Computed values

crystal & space group & case & method & result \\
\hline
ordered MgTe$_{0.25}$Se$_{0.75}$ & No. 166 & (01-15) face & r²SCAN+rVV10 & surface energy per unit area 0.52 J/m2 \\
B2 TiBe & - & (210) face & DFT (PBEsol) & work function Φ 4.01 eV \\